Computed values

- Ge2C3 (R3m): LDA (remark: doubtful: it includes the strain energy of another functional's geometry) formation energy from the elements 0.8 eV atom⁻¹
- BiVTe4 (P2/m, monoclinic): PBE+D3(BJ) formation energy from the elements -0.1 eV atom⁻¹
- Ag2Bi (P6/mmm): GGA-PBE formation energy from the elements 0.1 eV atom⁻¹
- MgZnGe2O6 (Cm): r²SCAN formation energy from the elements -1.9 eV atom⁻¹
- Cs2PbSnBr6 (P4/mmm, tetragonal): MS2 (remark: doubtful: it includes the strain energy of another functional's geometry) formation energy from the elements -1.4 eV atom⁻¹
- Pt2GeSi (P2_1/m, monoclinic): SevenNet-0 (machine-learned potential) formation energy from the elements -0.6 eV atom⁻¹
- BaSnZr2O6 (Cmcm, orthorhombic): GGA-PBE formation energy from the elements -2.9 eV atom⁻¹
- Na2SrSiS4 (I-42m, tetragonal): GGA-PBEsol formation energy from the elements -1.3 eV atom⁻¹
- ZnAl2HfO6 (P-3m1, trigonal): optB88-vdW (remark: doubtful: it includes the strain energy of another functional's geometry) formation energy from the elements -3.0 eV atom⁻¹
- Ba2Mn2Sb3Bi (I4mm, tetragonal): PET-OMat-S (machine-learned potential) formation energy from the elements -0.4 eV atom⁻¹
- SrGeTi2O6 (P4mm, tetragonal): GGA-PBEsol formation energy from the elements -2.8 eV atom⁻¹
- Y3Sc2GaN6 (P3m1, trigonal): GGA-PBEsol (remark: doubtful: it includes the strain energy of another functional's geometry) formation energy from the elements -1.6 eV atom⁻¹